Computed values

Crystal  System  Method  Remark  Result
low quartz (SiO₂)  Be_Si, ground-state structure at each charge state q  hybrid DFT (HSE06)  the supercell may bias an open shell's anisotropy; not checked against measurements  lowest principal value of the elastic dipole tensor for q = -1, E_F = E_VBM (positive = expansive) -3.6 eV; intermediate principal double-force moment of the defect (elastic dipole, positive = expansive), charge -1, Fermi level at the top of the valence band 1.3 eV; highest elastic dipole principal value for the defect with charge -1, Fermi level at the top of the valence band (expansion positive) 5.1 eV
Σ75 (7-51)[11-2] symmetric tilt grain boundary in rock-salt TiC  -  DFT-PBEsol  not checked against measurements  separation energy 4.09 J m-2
reaction MoO2(acac)2* → MoO(acac)2* + O* on Mo(110) precovered with 9.1 H per nm²  1.75 nm² cell, acac: acetylacetonate  optB88-vdW//rev-vdW-DF2  the same calculation in rev-vdW-DF2 missed its lab check on clean surfaces' barriers; the barrier may be too high, as the path starts above the reactants' lowest state; only an estimate, as no saddle converged  activation energy from the adsorbed reactant 0.65 eV; transition-state energy relative to the gas-phase reactant -4.94 eV
homogeneous gas-phase protolytic reaction between SiH₂Cl₂ and (CH₃)₃CNH₂ producing SiHCl₂NHC(CH₃)₃ and H₂  -  ωB97X-D3(BJ)  -  activation entropy ΔS‡ at 298 K and 1 bar for the singlet pathway from isolated reactants -175.7 J/(mol K); zero-point energy correction to the activation enthalpy from separated reactants (singlet pathway) -7.0 kJ/mol